According to r2SCAN+rVV10, ScZrP2 (P4/nmm) has a theoretical density of 4.45 g/cc, an energy above the lowest-energy combination of other phases of 11 meV per atom, a cohesive energy (E_coh) of 5.96 eV atom⁻¹ and an electronic DOS g(EF) of 0.27 per eV per atom.

According to r2SCAN meta-GGA, the ZnSn₃O₇ (100) surface (P2/m, #10) has a γ_surf of 1.02 J/m^2.

At the HSEsol level, Sr₄TiN₄ (P4̄3m, #215) shows a V/N of 17.2 A^3/atom.

At the DFT-LDA level, ZrMo₂C₃ (P6₃/mmc, #194) shows a V/N of 10.7 A^3/atom.

According to learned potential, on a structure that it relaxed and DFT didn't, the Fe₅Co₂Al (001) surface (Pmma, #51) (slab: large) has a hydrogen adsorption energy predicted by a machine-learning interatomic potential on a structure optimised by the potential rather than by DFT of -0.08 eV, a nitrogen adsorption energy predicted by a machine-learning interatomic potential on a structure optimised by the potential rather than by DFT of -0.99 eV and a ΔE_H* − ΔE_N* (ML potential, geometry relaxed by the same potential and not by DFT) of 0.91 eV.

At the HSE06 hybrid DFT level, HoPSe₄ (P1̄, #2) (remark: 4f levels left out) shows a calculated lowest direct bandgap of 2.03 eV.

At the r2SCAN meta-GGA level, CaAl₂SiN₄ (P3₁21, #152) shows a V/N of 11.1 A^3/atom.

According to r2SCAN meta-GGA, CaTh4(AsO4)6 (C2) has a theoretical density of 6.55 g/cc, an energy above the lowest-energy combination of other phases of -2 meV per atom and a cohesive energy (E_coh) of 5.67 eV atom⁻¹.

According to r2SCAN meta-GGA, ScCo7Ga16 (I4/mmm) has a formation energy from the elements of -0.17 eV atom⁻¹.

At the r2SCAN meta-GGA level, the PrCoSn₂ (100) surface (P2₁/m, #11) shows a γ_surf of 0.91 J/m^2.

According to r2SCAN+U, at the ground state's structure, yttrium orthoaluminate (Ia3̄, #206) (site: Y1) has an estimated EC − E_5d(Ce³⁺) of 0.72 eV.

At the r2SCAN meta-GGA level, La5YO8(NO3)2 (Cmmm) shows a theoretical density of 4.84 g/cc and a cohesive energy (E_coh) of 5.97 eV atom⁻¹.

At the HSE06 hybrid DFT level, Mg₄Po₃Se (I4̄2m, #121) shows a calculated bandgap energy of 2.01 eV.

At the r2SCAN meta-GGA level, the Ta₂SiC (101̄2) surface (P6₃/mmc, #194) shows a γ_surf of 2.47 J/m^2.

At the r2SCAN meta-GGA level, the Y₃Sc₃MoSb₂ (101̄0) surface (P6̄2m, #189) shows a workfunction of 3.01 eV.

At the r2SCAN meta-GGA level, LiZn₅Ti₁₂O₃₀ (Cm, #8) shows a formation energy from the elements of -2.87 eV atom⁻¹.